Calculated properties

| crystal | case | functional | remark | Ga 2p XPS binding energy shift vs. the mean over Ga atoms in the defect-free film [eV] |
|---|---|---|---|---|
| low-density amorphous InGaZnO4 (5.24 g/cm³) | Ga atom (neighbours O at 1.82, 1.87, 1.88 and 1.89 Å; nearest metal Zn at 3.10 Å; 2.37 Å from the defect) at interstitial H (charge +1; as a hydroxyl; nearest metals Ga at 2.4 Å, Zn at 2.5 Å, Ga at 2.7 Å, Ga at 3.4 Å and Zn at 3.5 Å) | LAK ΔSCF on r²SCAN geometries | not checked against measurements; a learned potential made the glass; without the cell's charged background, about 0.2 eV higher per unit of positive charge | 0.26 |